Calculations on adsorbed atomic F on the (100) surface of Cu (Fm-3m) (unreconstructed, with the step along [011], on the vicinal (9 -1 1) surface with terraces 11.4 Å wide, one F per 7.6 Å of step) with RPBE on rescaled PBEsol geometries (remark: not checked against measurements) yield a binding energy to the step (from its best terrace site to its best step site, positive if it gathers at steps) of 0.29 eV, a change in the step energy per length (on moving the F from the terrace to the step) of -38 meV/Å, a log10 of the ratio of its best step site's occupancy to its best terrace site's (dilute Boltzmann estimate at 25 °C) of 4.9, a log10 of the ratio of its best step site's occupancy to its best terrace site's (dilute Boltzmann estimate at 200 °C) of 3.1 and a log10 of the ratio of its best step site's occupancy to its best terrace site's (dilute Boltzmann estimate at 400 °C) of 2.2. With r²SCAN+rVV10 on rescaled PBEsol geometries, we obtain for the solute In on the (0001) surface of Ru (P6_3/mmc) (unreconstructed, with the A step (close-packed, with a square microfacet), on the vicinal (01-19) surface with terraces 10.5 Å wide on average, between A and B steps in turn, one In per 8.1 Å of step) (remark: not checked against measurements) a binding energy to the step (from its best terrace site to its best step site, positive if it gathers at steps) of 0.26 eV, a change in the step energy per length (on moving the In from the terrace to the step) of -32 meV/Å, a log10 of the ratio of its best step site's occupancy to its best terrace site's (dilute Boltzmann estimate at 25 °C) of 4.4, a log10 of the ratio of its best step site's occupancy to its best terrace site's (dilute Boltzmann estimate at 200 °C) of 2.8 and a log10 of the ratio of its best step site's occupancy to its best terrace site's (dilute Boltzmann estimate at 400 °C) of 1.9.